1. bare W(110), reaction MoO2(acac)2 → C10H13MoO6* + H* (by C-H scission; MoO2(acac)2 = bis(acetylacetonato)dioxomolybdenum) at a full inhibitor layer of acetylacetone (enol) (bound by Hacac → C5H7O2* + ½ H2; 2.7 per nm²), 1.48 nm² cell: rev-vdW-DF2//r2SCAN+rVV10 (remark: not checked against measurements) saddle-point energy relative to the isolated reactants 0.75 eV, transition-state energy relative to the adsorbed state 1.50 eV, ΔE‡ shift of the TS level by the inhibitor (inhibited − uninhibited, best site on each) 6.17 eV, final-state energy with products adsorbed, relative to reactants at infinite separation 0.42 eV
2. amorphous SiO2 surface with an OH density of 4.1 nm⁻² and chemisorbed O-Mo(PhEt)(PhEt·H)* formed when Mo(PhEt)2 reacts at O-H* with H transferred to one ethylbenzene ligand, reaction Mo(PhEt)(PhEt·H)* + H2 → Mo(PhEt·H)(H2)* + PhEt (with the co-reactant's H-H bond parted), 1.45 nm² cell, gas at 10 Pa: transition-state theory on r2SCAN+rVV10 (remark: not checked against measurements; a lower path may exist; one patch of a glass that a learned potential made; the precursor's own reaction is doubtful; the slab has a lower form) log10(k/s⁻¹) from the adsorbed state at 250 °C 1.4
3. amorphous Si3N4 with 4.3 NH2 and 4.3 NH per nm², reaction N-H* + Rh(acac)3 → N-Rh(acac)2* + Hacac (Rh(acac)3 = tris(acetylacetonato)rhodium), 2.33 nm² cell: optB88-vdW//r2SCAN+rVV10 (remark: r2SCAN+rVV10 missed its lab check on barriers; a lower path may exist; its edge-sharing tetrahedra may be unusually reactive; one patch of a glass that a learned potential made; the slab has a lower form) transition-state energy relative to the adsorbed state 1.53 eV, saddle-point energy relative to the isolated reactants 0.29 eV
4. bare TiN(100), reaction [C7H5O2]* + Ru(tmm)(CO)3 → [C7H5O2]Ru(tmm)(CO)2* + CO (Ru(tmm)(CO)3 = tricarbonyl(trimethylenemethane)ruthenium) at a full inhibitor layer of benzoic acid (bound by PhCOOH → C7H5O2* + ½ H2; 5.6 per nm²), 1.78 nm² cell, gas at 10 Pa: transition-state theory on rev-vdW-DF2//r2SCAN+rVV10 (remark: not checked against measurements; a structure isn't fully relaxed; from a constrained structure, not a true saddle; its electronic state is in doubt; other bonds change too; the final products' energy is unknown; with estimated vibrations) log10 of the net rate per site in s⁻¹ at 150 °C, for this reaction in the absence of competing ones -188.8, log10 of the net rate per site in s⁻¹ at 250 °C, for this reaction in the absence of competing ones -153.2, log10 of the net rate per site in s⁻¹ at 350 °C, for this reaction in the absence of competing ones -129.0